Calculated properties

Si1 Ta1 (Pnma, #62), +1% uniaxial strain along [001] by r²SCAN → longest center-to-vertex distance in the Ta coordination polyhedron 2.694 Å, mean transverse strain ε_trans -0.319 %
As1 Bi1 In2 (I-42d, #122) by PBEsol → VRH shear modulus G 19.57 GPa, isotropic Young's modulus in the Voigt–Reuss–Hill (VRH) scheme 51.19 GPa, c11 61.74 GPa, c12 35.49 GPa, c13 35.98 GPa, c33 60.69 GPa